crystal & space group & system & method & remark & result \\
\hline
aluminum nitride (AlN) & - & (10-10) biaxial strain, ε = -0.8% & PBE & - & directionally averaged hole effective mass (harmonic mean) 0.656 m0; strain energy 1.723 meV atom⁻¹; average in-plane stress (tensile positive) -3.188 GPa \\
SrPtAs & P6$_3$/mmc & - & PBE & - & cell volume per atom 24.2 A^3/atom \\
BScN$_2$ & P-4m2 & - & PBE & - & directionally averaged hole effective mass (harmonic mean) 1.359 m0 \\
MgHg$_3$ & Pm-3m & - & PBEsol & - & D(E) averaged from about 0.2 eV below to about 0.2 eV above E$_F$ 0.339 states/eV per atom; ⟨v$_F$⟩ 11.67 10⁵ m/s \\
Nb$_3$Co$_8$Al & R3m & - & r²SCAN & - & magnetic moment per atom 0.95 Bohr magnetons per atom \\
BaPbZr2O6 & P4/mmm & - & PBE & doubtful & directionally averaged hole effective mass (harmonic mean) 1.445 m0 \\
Sn$_3$SSe$_5$ & P3m1 & - & SevenNet-0+D3(BJ) (machine-learned potential) & - & incompressibility 40 GPa \\
M'-lutetium tantalate & P2/c & (001) biaxial strain, ε = +1% & PBE & - & conduction-band effective mass 1.97 m0 \\
InAlAsBi & R3m & - & PBE+D3(BJ) & - & incompressibility 48 GPa \\
PdNi$_3$Si$_4$ & Pm & (001) biaxial strain, ε = +1% & LDA & - & lattice parameter a 5.259 Å; unit cell dimension b 3.383 Å; unit cell dimension c 5.584 Å; crystal density 6.600 g/cc; mean nearest-neighbor separation 2.286 Å; min. Si–1NN distance 2.224 Å \\
WCo$_7$ & P4/mmm & - & vdW-DF-C09 & - & magnetic moment per atom 0.98 Bohr magnetons per atom \\
ReCo$_2$Si$_7$ & Cmcm & - & PBE & - & magnetic moment per atom 0.00 Bohr magnetons per atom \\
FeCo$_2$Ni & P4/mmm & - & r²SCAN & doubtful: it includes the strain energy of another functional's geometry & E$_f$ -0.06 eV atom⁻¹ \\
GaAl2As3 & P3m1 & - & GFN1-xTB (tight binding) & - & cell volume per atom 22.4 A^3/atom \\
Al$_4$PAs$_3$ & P3m1 & - & GFN1-xTB (tight binding) & - & cell volume per atom 21.5 A^3/atom \\
GaAlSb$_2$ & Pm & [010] axis strained uniaxially by -0.8% & CHGNet 0.3.0 (machine-learned potential) & - & cell volume per atom 29.8 A^3/atom \\
Cd$_4$SbB$_3$O$_{10}$ & Cm & (010) biaxial strain, ε = -2% & MACE-MPA-0 (machine-learned potential) & - & strain energy 5.298 meV atom⁻¹; average in-plane stress (tensile positive) -3.427 GPa \\
CdZnSe2 & P63mc & - & Stillinger-Weber (force field) & - & minimum optical phonon frequency ω$_{min}$ at the Γ point (imaginary modes negative) 43.88 cm⁻¹ \\
epsilon-vanadyl phosphate & Cc & - & HSE03 & - & calculated band-gap energy 2.97 eV \\
LaZnSn & Ima2 & [010] axis strained uniaxially by +0.8% & revPBE & - & D(E) averaged from about 0.2 eV below to about 0.2 eV above E$_F$ 0.551 states/eV per atom \\
Mg2CdHgTe4 & Cm & - & revPBE+D3(BJ) & - & directionally averaged hole effective mass (harmonic mean) 0.274 m0 \\
WMoO$_6$ & - & ultrathin sheet & HSE06@PBE & doubtful & ionization potential 9.89 eV \\
Cd2MgZnTe4 & Aem2 & - & PBEsol & - & calculated band-gap energy 0.97 eV \\
In4SeS3 & P1 & +1.5% biaxial strain in the (001) plane & PBE+D3(BJ) & - & calculated E$_g$^dir 1.322 eV \\